Calculated properties

* Zr-Ga-Al compound Zr$_{6}$Ga$_{2}$Al (P$\bar{6}$2m): PET-OMAD-S (machine-learned potential) bulk modulus 98 GPa
* LaYO2 (R-3m): MACE-MPA-0 (machine-learned potential) bulk modulus 102 GPa
* Mo-Co-Ni-Al compound MoCoNi$_{2}$Al$_{2}$ (I4/mmm): DFT-PBEsol bulk modulus 201 GPa
* indium gallium phosphide InGa$_{4}$P$_{5}$ (I$\bar{4}$): DFT-PBEsol bulk modulus 81 GPa